First-principles data

* BaCdOS (P63mc): HSE06 calculated band gap Eg 3.04 eV
* VMo2B6 (R-3m): r2SCAN calculated band gap Eg 0.00 eV